amorphous In-Ga mixed oxide with a molar In-to-Ga ratio of 1:2, H atom (neighbours Ga at 1.54 Å (which has 3 O), Ga at 1.94 Å (5 O); nearest O at 2.34 and 2.57 Å) at an O vacancy holding one H (charge 0; as H on metal; the missing O was bonded to 1 In and 2 Ga; nearest metals Ga at 1.7 Å, Ga at 1.9 Å, Ga at 3.0 Å, Ga at 3.2 Å and In at 3.3 Å); HSE06 on r2SCAN geometries (remark: not checked against measurements; a learned potential made the glass; it may ionize in a larger cell; this form is never the stable one in HSE06); ¹H isotropic hyperfine parameter a: 2.8 MHz; ¹H hyperfine coupling tensor principal component (smallest in magnitude): 1.5 MHz; principal hyperfine parameter A$_{ii}$ of ¹H (second largest in magnitude): 2.2 MHz; largest-magnitude eigenvalue of the ¹H hyperfine matrix: 4.6 MHz
amorphous In-Ga-Zn oxide (In:Ga:Zn = 5:1:6), H atom (neighbours In at 1.92 Å (which has 4 O), In at 2.16 Å (5 O); nearest O at 2.53 and 2.68 Å) at an O vacancy holding one H (charge 0; as H on metal; the missing O was bonded to 1 In, 1 Ga and 1 Zn; nearest metals Zn at 1.7 Å, Ga at 1.8 Å, In at 2.3 Å, Zn at 3.4 Å and Zn at 3.5 Å); DFT-r2SCAN (remark: not checked against measurements; a learned potential made the glass; it may ionize in a larger cell; this form is never the stable one in HSE06); ¹H isotropic hyperfine parameter a: 70.9 MHz; ¹H hyperfine coupling tensor principal component (smallest in magnitude): 68.1 MHz; principal hyperfine parameter A$_{ii}$ of ¹H (second largest in magnitude): 69.1 MHz; largest-magnitude eigenvalue of the ¹H hyperfine matrix: 75.4 MHz